Computed values

Calculations on a Se atom occupying a P lattice site in α-MgLiP (sublattice concentration 1/16) with PET-OMat-S (machine-learned potential) yield a substitution energy of -0.71 eV. Calculations on P substituting for Te (next to 3 Ge and 3 Sb) in a sheet of GeYSbTe4 (1 in 16) with DFT-PBE (remark: doubtful) yield a work function of 5.95 eV. With MACE-MPA-0 (machine-learned potential), we obtain for BaScGeSi [Amm2] a Hill shear modulus of 20.49 GPa, an E_VRH of 52.13 GPa, a Poisson's ratio (Hill) of 0.272, a polycrystalline longitudinal sound velocity of 3.893 km/s, a transverse acoustic velocity vT in polycrystalline form of 2.178 km/s and a Debye temperature (elastic) of 240.0 K. Calculations on ZnCdMgTe₃ [Imm2] with DFT (LDA) yield a direction-averaged hole mass mh (harmonic mean) of 0.230 mₑ and a max. Γ phonon freq. (computed cell) of 281.2 cm-1. Calculations on a Ge atom occupying a Sb lattice site in MgKSb [P6₃mc] (sublattice concentration 1/8) with DFT-PBEsol yield an a-axis length of 4.775 Å, a cell parameter along the c axis of 11.64 Å, a mean distance between the dopant and its 3 nearest neighbours of 2.664 Å and a relative change in mean atomic volume of -1.227 %. Calculations on NbTa₂N₅ [Cmc2₁] with DFT-PBEsol yield an E_f of -1.13 eV/atom. With DFT-PBEsol, we obtain for the (1 0 1) surface of PtS [P4₂/mmc] (d_slab = 9.0 Å) an electron affinity of 5.14 eV. With PET-OMAD-S (machine-learned potential), we obtain for Te5Se3 [Pm-3m] an average volume per atom of 27.4 Å³ per atom.